Calculated properties

Task: estimate the DFT-r2SCAN result for an O atom (bonded to 2 In and 1 Ga; to 1 In, 1 Ga and 1 Zn without the defect; 2.98 Å from the defect) at an O vacancy holding one H (charge +1; as H on metal; the missing O was bonded to 2 In and 1 Zn; nearest metals Zn at 2.1 Å, In at 2.1 Å, In at 2.1 Å, Ga at 3.0 Å and Zn at 3.5 Å) in amorphous InGaZnO4 (cooled at 3 K/ps) (remark: such values missed their lab check; a learned potential made the glass).
Answer: ¹⁷O quadrupole coupling constant (C_Q) 5.51 MHz and asymmetry parameter η of the electric field gradient tensor 0.03